Simulation summary

Formula & Space group & System & Functional & Remark & Net spin on the atom (in its Voronoi cell) [electrons] \\
\hline
diamond cubic Si & Fd-3m & germanium interstitial defect, charge +1, spin 1/2, about C3v symmetry, nucleus: Si with 4 Si at 2.38 to 2.40 Å and 1 Ge at 2.71 Å, 2.71 Å from the atom with the most spin & r2SCAN on HSE06 geometries & this charge is never the stable one; probably depends on the cell's size & 0.022 \\